Calculations on YCd4SbS3O (Pmmm) with MACE-MPA-0 (machine-learned potential) (remark: doubtful: the cell and its end members may not have kept one structure) yield a ΔE_mix vs. P4/mmm YCd₄SbO₄ and P4/mmm YCd₄SbS₄ of 36.53 meV/atom.